First-principles data

Cd3BeTe4 in I-42m, tetragonal / derived from G₀W₀@HSE06 / one-shot GW bandgap correction ΔEg on top of HSE06 0.44 eV
Na5AgO4 in C2/m, monoclinic / DFT (r2SCAN) / optical dielectric constant calculated with r2SCAN 3.55
Sr2RhO4 in I4/mmm, tetragonal / DFT (r2SCAN) / bulk modulus B0 141 GPa
MgRh6Ge3P in P-6m2, hexagonal / the RPA on formation and cohesion (on r2SCAN's orbitals) / RPA cohesive energy 5.16 eV per atom / formation energy from exact exchange plus RPA correlation (EXX+RPA) -0.60 eV per atom
Li4InF7 in F-43m / the RPA on formation and cohesion (on r2SCAN's orbitals) / RPA cohesive energy 4.11 eV per atom
Sc4AuCd3 (102) in P4/mmm, tetragonal / DFT (r2SCAN) / WF 3.6 eV
Bi3SbS6 in P2_1/m, monoclinic / DD-r2SCANH with spin-orbit coupling / theoretical energy band gap 1.2 eV
TiS in P-6m2, (11-20) surface / DFT (r2SCAN) / WF 3.6 eV